Simulation summary

We ran r²SCAN ΔSCF on r²SCAN+rVV10 geometries on an O atom (in H3O3Si; bonded to 2 O) of the adsorbed product of the step O-SiH3* + O3 → O-SiH2(OOOH)* (earlier: SiH3(NiPr2) binds at O-H and loses NiPr2 as HNiPr2) on α-cristobalite SiO2(101) surface with 4.9 single silanol groups per nm² (adsorption density 0.61 nm⁻²) (remark: its lab check passed, but had no case like this; the product may have lower forms; less sure, as electrons probably drifted into a level that the hole pulls down) and found that its O 1s core-level binding energy (CLBE, from the surface's pre-adsorption vacuum level, aligned to one measured peak) is 541.06 eV, its O 1s core-level shift with respect to the substrate line is 3.08 eV and its ΔBE_final(O 1s) vs. substrate peak is -0.13 eV.